First-principles data

Within r2SCAN+rVV10 and r2SCAN, Bi2 Cl8 Hg3 S2 (C2/m) is found to have an electron Fröhlich coupling constant of 4.85, a binding energy of the electron polaron of 116 meV, an α<sub>h</sub> of 5.91 and an averaged LO-phonon energy E<sub>LO</sub> of 22 meV. Within r2SCAN+rVV10 and r2SCAN, Al2 As4 Sr3 (C2/c) is found to have an electron Fröhlich coupling constant of 1.23, a binding energy of the electron polaron of 31 meV, a polaron mass for electrons of 0.89 m_0, an α<sub>h</sub> of 0.881, a hole-polaron binding energy E<sub>b</sub> of 22 meV and a m* (hole polaron) of 0.41 m_0.